The band of the antisymmetric Si-C stretch of CH3 bonded to Si (mixed with the rock of CH3 bonded to Si; 2 modes per cell) at the reacting site after the step O-H* + SiMe3(NMe2) → O-SiMe3* + HNMe2 on hydroxylated wurtzite ZnO(0001) slab carrying 5.6 bridging OH groups per square nanometer (supercell cross-section 1.1 nm²) was studied in r²SCAN+rVV10 (remark: such values missed their lab check in r2SCAN+rVV10; the slab has an unscreened polarization field; the product may have lower forms), where its ω_harm (intensity-weighted mean) equals 669 cm⁻¹ and its harmonic vibrational frequency upon H-to-D isotopic substitution equals 549 cm⁻¹.
The recoil ejection of Pt from the surface of bare Pt(111) surface (Pt recoil launched 25° from the outward surface normal at a random unobstructed azimuth, the Pt being outermost with 9 Pt-Pt bonds to the surface, 0.80 nm² simulation cell, 0 K) was studied in r²SCAN molecular dynamics (remark: this method missed its lab check on differences between elements' cohesive energies; r2SCAN probably overstates the slab's magnetism; a weaker kick sends it skimming sideways, and might free it in the end), where its threshold recoil energy equals 10.1 eV and its ratio of threshold recoil energy to frozen-atom removal energy equals 1.43.
An In atom (with a share of the trapped electrons; neighbours O at 2.11, 2.15, 2.15 and 2.17 Å; nearest metal Ga at 3.03 Å; 2.01 Å from the defect) at an O vacancy (charge 0; the missing O was bonded to 2 In and 1 Ga; nearest metals Ga at 1.4 Å, In at 2.0 Å, In at 2.0 Å, Ga at 3.1 Å and Zn at 3.1 Å) in amorphous InGaZnO4 with a low mass density of 4.75 g cm⁻³ was studied in HSE06 on r²SCAN geometries (remark: such values missed their lab check, which had only other elements; a learned potential made the glass), where its ¹¹⁵In quadrupolar coupling constant C_Q equals 275 MHz and its quadrupolar asymmetry equals 0.31.
Within HSE06, the complex formed by a Mg atom occupying a B lattice site and a missing N atom in boron nitride (F-43m) (lowest formation energy configuration for each q) (remark: not checked against measurements) is found to have a lowest principal value of the elastic dipole tensor for q = -1, E_F = E_VBM (positive = expansive) of 9.0 eV, an elastic dipole P_mid (intermediate eigenvalue, positive for outward expansion of the crystal), charge -1, E_F = VBM of 9.0 eV and a largest eigenvalue of the defect force-dipole tensor at charge -1, with the Fermi level at the valence band edge (positive when the defect expands the lattice) of 28.3 eV.
the dissociation step *Mo(CO)6 → *Mo(CO)5 + *CO on H/Mo(321) with 10.8 H atoms per nm² already on the surface (cell cross-section 1.67 nm^2) was studied in harmonic transition-state theory on r²SCAN+rVV10//rev-vdW-DF2 (remark: the same calculation in rev-vdW-DF2 missed its lab check on clean surfaces' barriers; the saddle has no imaginary mode on a rigid slab; may be too fast, as any rise to the separated fragments isn't counted), where its log10 of the reactive sticking probability at 300 °C, assuming no blocking by the layer equals 0.0.
Within HISS, H_i in the interface region of Al2O3 on In-terminated InP(001) (1.7 Å into the InP from interface 2, the lower cation-terminated (001) face of InP against Al2O3, bonded to 1 P at charge +1, bonded to 1 P at charge -1) (remark: one site in one model; one charge is only metastable; the same calculation in HSE06 missed its lab check) is found to have a thermodynamic charge-state transition energy (+1/0) from the valence band top of InP of 1.82 eV.
the reaction Ir(C2H4)2(Cp)* → Ir(C2H4)2* + (Cp)* on Ir(111) precovered with 5.6 CO per nm² (cell cross-section 1.61 nm^2) was studied in harmonic transition-state theory on RPBE//rev-vdW-DF2 (remark: DFT didn't follow the whole path; may be too fast, as any rise to the separated fragments isn't counted; the reactant is unbound in this method, so this means little), where its log10(k_f/s⁻¹) at 200 °C equals -2.8, its log10(k_f/s⁻¹) at 300 °C equals -0.4 and its log10(k_f/s⁻¹) at 400 °C equals 1.4.
Within HSE06, a Zr atom occupying a Pb lattice site in galena (lead sulphide) (Fm-3m) (remark: a further charge may be stable; this method missed its lab check) is found to have a maximum stable charge state of 2 e and a lowest value of q among the stable charge states of 0.00 e.
The band of the O-H stretch of hydrogen-bonded OH bonded to two Hf (the higher in wavenumber of 2 such; one mode per cell) at the reacting site after the step O-H* + O-HfCl3* → (O)2HfCl2* + HCl (earlier: HfCl4 binds at O-H and loses Cl as HCl; one surface proton had also moved) on hydroxylated monoclinic HfO2(001) slab carrying 7.6 bridging OH groups per square nanometer (supercell cross-section 1.1 nm²) was studied in r²SCAN+rVV10 (remark: the product may have lower forms), where its average interatomic distance in the bonds that stretch equals 0.985 angstrom, its Cartesian harmonic force constant k coupling the two atoms along their bond equals 38.8 eV/Å² and its hydrogen-to-oxygen distance in the hydrogen bond equals 1.88 angstrom.
Within DD-PBE0 on HSE06 geometries, the complex formed by an Al atom occupying a Si lattice site and a P atom occupying a Si lattice site in zirconium orthosilicate (I4_1/amd) (charge +1, spin 1/2, about Cs symmetry, nucleus: Si with 4 O at 1.63 Å, 3.32 Å from the atom with the most spin) (remark: the isotropic part lacks core polarization) is found to have an isotropic hyperfine constant a(²⁹Si) of 1.37 MHz and an A_dip(²⁹Si) (A∥ = A_iso + 2A_dip) of -0.33 MHz.
Within r²SCAN on HSE06 geometries, a Mo atom occupying an Al lattice site in wurtzite aluminium nitride (P6_3mc) (charge 0, spin 1/2, about Cs symmetry, nucleus: Al with 4 N at 1.87 to 1.91 Å, 3.3 Å from the atom with the most spin, mean of 2 alike) (remark: the ground state is unsure; the sign means little, as η is near 1) is found to have an e²qQ/h of ²⁷Al of -2.97 MHz.
Within HSE06-D3(BJ)//r²SCAN+rVV10, the reaction O-GaEt2* + O → O-GaEt(CH2CH2)* + OH (hydrogen abstraction by a radical; following O-H* + GaEt3 → O-GaEt2* + C2H6; the grafted Ga is bonded to one O and one OH of the surface) on (101)-oriented alpha-cristobalite SiO2 with a silanol number of 4.9 OH/nm2 (all single silanols) (slab area 1.63 nm² per cell) is found to have a theoretical pre-reaction bandgap of the thin slab with surface states included of 5.45 eV, a slab HOMO energy vs. vacuum before reaction of -6.72 eV, a vacuum-referenced LUMO level of the slab prior to the reaction of -1.28 eV, a theoretical band gap of the thin slab after the reaction step (surface states included, any gas-phase product removed) of 2.91 eV, a post-reaction HOMO level of the slab relative to E_vac (any gaseous by-product removed) of -4.70 eV and a slab LUMO energy relative to vacuum after the reaction step (any gaseous product removed) of -1.80 eV.
Within harmonic transition-state theory on r²SCAN+rVV10//rev-vdW-DF2, the reaction Hf(NH)F* → HfF* + NH* on Hf/N-terminated HfN(100) (remark: the same calculation in rev-vdW-DF2 missed its lab check on barriers; the saddle has no imaginary mode on a rigid slab) is found to have a log10(k_f/s⁻¹) at 200 °C of -16.0, a log10(k_f/s⁻¹) at 300 °C of -10.9, a log10(k_f/s⁻¹) at 400 °C of -7.3 and a 300 °C reverse rate constant per site at unit coverages, log10(k/s⁻¹) of 7.9.
The reaction Sn* + 4 F* + 3 Zn(C2H5)2(g) → Sn vacancy + SnF(C2H5)3(g) + 3 ZnF(C2H5)(g) at a top Sn atom (originally bonded to 5 O and 1 F) on fluorinated rutile SnO2(110) slab with 9.3 surface F per nm² (1.29 nm^2 surface supercell) was studied in RPBE//r²SCAN+rVV10 (remark: r2SCAN+rVV10 missed its lab check on which materials etch; sensitive to the slab's thickness), where its net reaction energy per atom removed equals 1.07 eV.
ligand release Al(N(CH3)2)I* → AlI* + N(CH3)2* on the Al-terminated D023 ZrAl3(110) slab was studied in r²SCAN+rVV10//rev-vdW-DF2 (remark: this method puts whole depositions too far uphill), where its reaction energy for separately adsorbed reactants and products equals 0.11 eV.
Within r²SCAN on HSE06 geometries, the complex formed by a C atom occupying an O lattice site and a Ti atom occupying a Hf lattice site in ordered Hf0.5Zr0.5O2 (Pc) (polar orthorhombic phase, Hf and Zr in alternate (001) planes, charge -1, spin 1/2, on the O site with 2 Hf and 1 Zr at a mean 2.11 Å, about C1 symmetry, nucleus: Ti with 1 C at 1.90 Å and 6 O at 2.06 to 2.42 Å, part of the defect, 1.9 Å from the atom with the most spin) (remark: transition-metal guests' couplings missed their lab check; this charge is never the stable one; the orbital term is left out, and may be large; in a test radical the isotropic part was over 25% off the all-electron value) is found to have an A_dip(⁴⁷Ti) (A∥ = A_iso + 2A_dip) of 2.11 MHz.